DFT results

Compound	System	Functional	Remark	Tilt of the tails from the surface normal [degrees]
bare Al(111)	ordered monolayer of the phosphonic acid C12H24F3O3P (R-PO(OH)2 → RPO3H* + ½ H2, R = 12,12,12-trifluorododecyl), 3.63 molecules per nm², 1 per cell	rev-vdW-DF2	this kind of calculation missed its lab check; such tilts were far too large	50
bare Ir(111)	ordered monolayer of the phosphonic acid C11H23O3P (R-PO(OH)2 → RPO3H* + ½ H2, R = undec-10-enyl), 5.24 molecules per nm², 1 per cell	rev-vdW-DF2	this kind of calculation missed its lab check; such tilts were far too large	19
bare Ag(111)	ordered monolayer of the phosphonic acid C11H25O4P (R-PO(OH)2 → RPO3H* + ½ H2, R = 11-hydroxyundecyl), 3.47 molecules per nm², 1 per cell	rev-vdW-DF2	this kind of calculation missed its lab check; such tilts were far too large	52
bare Ru(0001)	ordered monolayer of the amine C18H39N (R-NH2 → RNH2*, R = octadecyl), 3.97 molecules per nm², 1 per cell	rev-vdW-DF2	this kind of calculation missed its lab check; such tilts were far too large	46
clean Rh(111)	ordered monolayer of the amine C4H11N (R-NH2 → RNH2*, R = butyl), 4.02 × 10¹⁴ molecules/cm², 1 per cell	rev-vdW-DF2	this kind of calculation missed its lab check; such tilts were far too large	54
clean (001) surface of monoclinic ZrO₂	ordered monolayer of the thiol C10H5F17S (R-SH → RS* + H*, R = 1H,1H,2H,2H-perfluorodecyl, H* on a surface anion), 1.86 × 10¹⁴ molecules/cm², 1 per cell	rev-vdW-DF2	this kind of calculation missed its lab check; such tilts were far too large	64